Ba2AuN2(010) surface (C2/c) (t_film = 8.5 Å) was studied in PBEsol, where its DOS near EF (about ±0.2 eV) equals 0.600 states/eV per atom.
nickel cobaltite (I4_1/amd) was studied in PBEsol+DMFT, where its maximum PM-phase persistent d-shell moment equals 1.890 μ_B and its maximum instantaneous local moment of a d shell equals 1.939 μ_B.